thallium bismuth selenide TlBiSe<sub>2</sub> (R3m, rhombohedral) by optB88-vdW → volume per atom 31.2 Å3/atom